Calculated properties

According to HSE06, arsenic vacancy near the interface of (110)-oriented GaAs with HfO2 (IF 1, upper (110) GaAs face against HfO2, depth 3.1 Å in GaAs, NN: 4 Ga) (remark: one site in one model; the defect moves or rebonds away from this site) has a total spin magnetic moment (q = -3) of 0.00 μB and a minimum gallium–gallium separation across the vacancy in the -3 charge state of 2.37 Å.

According to HSE06, N_O near the SiO2/GaN polar-face interfaces (5.8 Å from the Ga-face GaN (0001) interface (interface 1) into the amorphous SiO2, bonded to 2 Si) (remark: one site in one model) has a total spin magnetic moment (q = -1) of 0.00 μB, a shortest bond distance from the N atom, to a neighbouring Si, charge state -1 of 1.613 Å and a partial charge of the nitrogen atom from intrinsic atomic orbitals, charge state -1 of -1.24 e.

According to HSE06-D3(BJ) on r2SCAN+rVV10 geometries, one P atom on free-standing monolayer 1H-WSe2 with two Se vacancies, one in each face and as close as they can be (at the transition state for passing through) (remark: bonds of the sheet break open) has a net spin magnetisation of 1 μB, a magnitude of the largest atomic moment opposing the main one, in its PAW sphere of 0.08 μB, a largest on-site moment in the PAW sphere, magnitude of 0.53 μB and a computed Γ–Γ electronic gap with 79 membrane atoms per supercell of 0.75 eV.

According to HSE06, B interstitial near the amorphous SiO2/amorphous InGaZnO4 interface (distance to interface 2 = 0.6 Å, in a-SiO2, CN(O) = 3 at q = +3, CN(O) = 3 at q = +1) (remark: one site in one model) has a total spin magnetic moment (q = +2) of 1 μB, a shortest bond distance from the B atom, to a neighbouring O, charge state +2 of 1.321 Å, a partial charge of the boron atom from intrinsic atomic orbitals, charge state +2 of 0.38 e and a largest Hirshfeld atomic magnetic moment, on B, in charge state +2 of 0.53 μB.

At the r2SCAN+rVV10 level, one H2O molecule on free-standing graphene with a trivacancy (bond-broken, chemisorbed state) (remark: bonds of the sheet break open; one such state, which may not be the lowest; the spin state depends on the k-mesh) shows a net spin magnetisation of 0.99 μB.

According to HSE06, C replacing O, plus added H, near the interface of an amorphous HfO2 layer on amorphous InGa3Zn2O8 (depth in a-HfO2 = 0.1 Å, relative to interface 1) (remark: one site in one model; its depth differs with its charge) has a total spin magnetic moment (q = +5) of 0.00 μB.

At the HSE06 level, the C-for-Si substitution in the near-interface region of SiO2 on polar-oriented 4H-SiC (SiO2/4H-SiC interface #2 (C-face, (000-1)), 1.3 Å on the amorphous SiO2 side, bonded to 4 O) (remark: one site in one model; involves a charge that breaks a bond of the interface's own) shows a total spin magnetic moment (q = -1) of 1 μB, a shortest bond distance from the C atom, to a neighbouring O, charge state -1 of 1.197 Å, a partial charge of the carbon atom from intrinsic atomic orbitals, charge state -1 of 0.74 e and a largest Hirshfeld atomic magnetic moment, on C, in charge state -1 of 0.58 μB.

According to HSE06, the N_O substitutional defect near the Al2O3/GaN(0001) interface (z = 1.1 Å into the a-Al2O3 from interface 1, GaN Ga face (0001) against amorphous Al2O3, coordinated by 2 Al and 1 Ga) (remark: one site in one model) has a total spin magnetic moment (q = +5) of 0.00 μB, a shortest bond distance from the N atom, to a neighbouring O, charge state +5 of 1.106 Å and a partial charge of the nitrogen atom from intrinsic atomic orbitals, charge state +5 of 0.39 e.

At the HSE06 level, C on O's site with added H near the interface of amorphous Al2O3 on β-Ga2O3(-201) (0.8 Å inside β-phase Ga2O3 from interface #1) (remark: one site in one model; the passivant doesn't stay bonded at the defect) shows a total spin magnetic moment (q = +4) of 1 μB and a largest Hirshfeld atomic magnetic moment, on C, in charge state +4 of 0.35 μB.